Crystal	Symmetry	System	Theory	Remark	Result	experiment
tetragonal barium tungstate	-	Gd-on-Ba substitution (Gd_Ba), site fraction 1/4	LDA+U	doubtful	total spin moment per cell 6.707 μ_B; maximum atom-resolved spin moment 6.865 μ_B	-
RbBa2TaO5	Immm, No. 71	(010) surface plane, 12.9 Å thick	HSE06	-	calculated electronic band gap 2.93 eV	-
CoGeO3 (cobalt metagermanate)	C2/c, No. 15	(001) surface plane, 9.9 Å thick	PBEsol	-	CBM depth below vacuum 5.33 eV	-
La4IrSe2S	P2/m, No. 10	-	HSEsol	-	electronic DOS in a window of about ±0.4 eV centered on the Fermi energy 0.465 states/eV per atom	-
InSnSb2	R-3m, No. 166	Mg-on-In substitution (Mg_In), site fraction 1/7	r2SCAN	-	substitution energy E_sub -0.20 eV	-
Sr3V2O8 (strontium orthovanadate)	C2, No. 5	(100) surface plane, 4.4 Å thick	r2SCAN	-	calculated electronic band gap 4.05 eV	bulk Sr3V2O8 (rhombohedral, R-3m): optical gap 3.85 eV (fundamental absorption boundary, optical absorption)
CuMoO4-III	P-1	Ru substituting for Cu, 1 in 4	PBEsol	not the ground state	spin polarization around the Fermi energy -51.14 %	-
UBN	Cmcm, No. 63	-	r2SCAN+SOC	doubtful: it includes the strain energy of another functional's geometry	formation energy -1.19 eV per atom	-
NbSnS2Se2	P-3m1, No. 164	Al-on-Sn substitution (Al_Sn), site fraction 1/4	rVV10	-	substitution energy E_sub -1.57 eV	-
YbPb	P4/mmm, No. 123	(101) surface plane, 13.8 Å thick	r2SCAN+D3(BJ)	doubtful: it includes the strain energy of another functional's geometry	surface formation energy 0.81 J/m^2	-
ScTaGa	P4/nmm, No. 129	(001) surface plane, 14.9 Å thick	BEEF-vdW	doubtful	electronic DOS in a window of about ±0.2 eV centered on the Fermi energy 0.555 states/eV per atom	-
PtAg3	I4/mmm, No. 139	(100) surface plane, 4.0 Å thick	r2SCAN	-	surface formation energy 1.23 J/m^2	-
TlPS3	Immm	(110) surface, 15.4 Å film	HSE06	-	surface formation energy 0.03 J/m^2	-
VZn2CdGa3	C2/m, No. 12	-	HSEsol	-	calculated electronic band gap 0.00 eV	-
NbS (niobium monosulfide)	P-3m1, No. 164	Zr-on-Nb substitution (Zr_Nb), site fraction 1/18	TM	doubtful: it includes the strain energy of another functional's geometry	substitution energy E_sub -1.24 eV	-
Cu2Pd4AuSn	Amm2, No. 38	-	HSE06	-	formation energy -0.41 eV per atom	-
ordered CuGa0.5Al0.5S2	Fmm2, No. 42	-	HSE06	-	median photon energy hν for optical transitions 7.381 eV	-
Cs2CeCl6 (cesium hexachlorocerate(IV))	P-3m1, No. 164	(0001) surface plane, 6.0 Å thick	PBEsol	-	CBM depth below vacuum 5.12 eV	-
Ta2AuAl	I4/mmm	(100) surface, 9.7 Å film	r2SCAN	-	surface formation energy 2.35 J/m^2	-
CaMg14Zr	P4/mmm, No. 123	neutral interstitial O (O_i), 32 atoms per supercell, pure elements as reference	SevenNet-l3i5 (machine-learned potential)	-	energy of formation -5.29 eV	-
Ga2Al4P3As3	Pmm2, No. 25	-	PBE0	-	calculated widest DOS gap near the Fermi level EF 2.604 eV; calculated energy gap between occupied and unoccupied states 2.604 eV	-
WSi2C3	Imm2, No. 44	(100) surface plane, 4.6 Å thick	r2SCAN	-	surface formation energy 1.96 J/m^2	-
Hf5ScMn2Ru4	I4/mmm, No. 139	-	r2SCAN	doubtful: it includes the strain energy of another functional's geometry	E_mix (ref. Sc3MnRu2 and Hf3MnRu2, both P4/mmm) 12.03 meV atom⁻¹	-
Cu2NiSiO5	C2/m, No. 12	-	r2SCAN	doubtful	electronic DOS in a window of about ±0.4 eV centered on the Fermi energy 0.275 states/eV per atom; spin polarization around the Fermi energy 7.68 %	-
IrSi	P21/c	(010) surface, 11.4 Å film	r2SCAN	-	surface formation energy 2.22 J/m^2	-
Nb2O3 (niobium sesquioxide)	R-3, No. 148	-	r2SCAN+D3(BJ)-ATM	-	volume per atom 13.6 Å³/atom	-
Pt3Si	Pnma, No. 62	Al-on-Si substitution (Al_Si), site fraction 1/8	r2SCAN+rVV10+SOC	-	electronic DOS in a window of about ±0.4 eV centered on the Fermi energy 0.309 states/eV per atom	-
Cu3AsSe4	Pmn21, No. 31	(110) surface plane, 10.1 Å thick	HSE06	-	E_vac − EF 5.84 eV	-
LaAg2AlIn	P4/mmm	-	WC	-	electronic DOS in a window of about ±0.4 eV centered on the Fermi energy 0.649 states/eV per atom	-
HCoOCl	P63mc	(11-20) surface, 6.6 Å film	r2SCAN+rVV10	doubtful: it includes the strain energy of another functional's geometry	surface formation energy 0.50 J/m^2	-
hexagonal perovskite Ba5Ta4O15	-	Re-on-Ta substitution (Re_Ta) (3-fold site), site fraction 1/4	r2SCAN+rVV10	doubtful: it includes the strain energy of another functional's geometry	substitution energy E_sub 5.73 eV	-
BaMgO2	P4/nmm, No. 129	-	PBEsol+D3	-	conduction-band effective mass 0.48 m₀	-